Computed values

wurtzite AlN(0001) thin-film capacitor with its top and bottom Pt(111) electrodes shorted together, 8 cation planes thick, fcc Pt strained to fit the film, abrupt single-domain model, with 2/3 N added for each outermost cation at its top interface, polarized toward the top interface
functional: PBEsol on r²SCAN+rVV10 geometries
remark: not checked against measurements; an electrode reconstructed; an electrode reconstructed in the reference capacitor
Φn(top interface) − Φn(stoichiometric top interface): -0.16 eV

shorted FeCAP made of (001)-oriented Pca21 Hf0.5Zr0.5O2 and (111)-oriented, nitrogen-terminated TiN electrodes, 8 cation planes thick, ordered alloy, rock-salt TiN strained to fit the film, abrupt single-domain model, polarization counted from cubic fluorite, with 1 O added for each outermost cation at its top interface, polarized away from the top interface
functional: TASK on r²SCAN+rVV10 geometries
remark: not checked against measurements; an electrode reconstructed; sensitive to spin; an electrode reconstructed in the reference capacitor
Φn(top interface) − Φn(stoichiometric top interface): 1.14 eV

wurtzite Al0.67Sc0.33N(0001) thin-film capacitor with its top and bottom Mo(110) electrodes shorted together, 8 cation planes thick, ordered alloy with zigzag chains of the rarer cation, bcc Mo strained to fit the film, single domain, with Si in place of all the outermost cations at its top interface, polarized away from the top interface
functional: r²SCAN+rVV10
remark: not checked against measurements; an interface reacted
Φn(top interface) − Φn(stoichiometric top interface): -0.23 eV

MFM capacitor at V = 0 (film: Pca21 Hf0.5Zr0.5O2 (001), both electrodes: Mo (110)), t = 8 cation layers, cation-ordered, Mo (bcc) strained to lattice-match the film, abrupt monodomain model, P = 0 for cubic fluorite, upper interface with Y on every outermost cation site and 1/2 V_O per site, P up (toward the upper interface)
functional: PBEsol on r²SCAN+rVV10 geometries
remark: not checked against measurements
Φn(top interface) − Φn(stoichiometric top interface): -0.54 eV

Pca2_1 Hf0.5Zr0.5O2(111) ferroelectric capacitor with Pt(111) electrodes under short-circuit boundary conditions, 6 cation planes thick, ordered alloy, fcc Pt strained to fit the film, abrupt single-domain model, polarization counted from cubic fluorite, with 1/2 O added and 1/2 H added for each outermost cation at its top interface, polarized toward the top interface
functional: TASK on r²SCAN+rVV10 geometries
remark: not checked against measurements; an electrode reconstructed; an electrode reconstructed in the reference capacitor
Φn(top interface) − Φn(stoichiometric top interface): 0.40 eV